Computed values

Formula  Symmetry  Method  Remark  Crystal density [g cm⁻³]  lab value
Rh₂CoTa  P4/mmm  r2SCAN  -  13.3  -
K₂MnSO₄F₃  Pbcn  r2SCAN+U  elastically unstable  2.88  density = 2.87 g/cm³ (single crystal, X-ray density)
CrPdO₄  I4₁md  r2SCAN  elastically unstable  6.16  -
SrGaO₄B  Pbam  r2SCAN  elastically unstable  3.74  -
Pd₄CaBa₂Sb₃  P-4m2  r2SCAN+rVV10  -  7.47  -
TiNb2Zn  P4/mmm  r2SCAN  elastically unstable  7.47  -
C₄H₁₀CoKN₂O₇  P2/c  r2SCAN+U+rVV10  -  2.06  -
Ti5Zn  P-62m  r2SCAN  -  5.07  -
In₃Pd₄CaSr₂  P-4m2  r2SCAN  -  6.69  -
AgBaAsTe₃  P2₁/m  r2SCAN+rVV10  -  6.37  -
ordered Hg₀.₈Cd₀.₂Te₀.₂Se₀.₈  I-4m2  r2SCAN+rVV10  -  7.52  -
BaFeRhP2  I-4m2  r2SCAN  -  6.06  -
BePbF₄  Pnma  r2SCAN+rVV10  -  5.95  -
FeN₄  C2/m  r2SCAN  -  3.96  -
Co₃Si  I4/mcm  r2SCAN  -  8.03  -
GdPt2Ge2  P4/nmm  r2SCAN  -  12.4  -
Ba4Ca5  I4/mmm  r2SCAN  -  2.57  -
Sn₄BiS₅  I4  r2SCAN+rVV10  elastically unstable  5.64  -
AlAg₂F₅  Cmcm  r2SCAN  elastically unstable  4.92  -
Bi₃Ba₄SbO₁₂  C2/m  r2SCAN  -  7.66  -
GaAu₂Ba₆  Fmmm  r2SCAN+rVV10  -  5.72  -
Sm2Co17H3  R-3m  r2SCAN  -  8.85  -
PuNp₂Rb₃S₆  C2/m  r2SCAN+rVV10  -  5.67  -
IrTiSr₂O₆  C2/m  r2SCAN  -  7.04  -
Pt₃PdBa₂As₄  P-4m2  r2SCAN  -  9.99  -
Al₅Co₄Ti  P4/mmm  r2SCAN  -  5.66  -
GaAg₃Ba₂Ge₄  P-4m2  r2SCAN  -  6.93  -
PtFe₃O  Pm-3m  r2SCAN  elastically unstable  10.3  -
Ba₅P₃H  P6₃/mcm  r2SCAN+rVV10  -  4.73  -
Ga₂Pt₂CoMnTi₂  P-4m2  r2SCAN  -  10.7  -
AgNbAs₂O₈  P-3m1  r2SCAN  -  4.76  -
NiCoSc  Imma  r2SCAN  -  6.66  -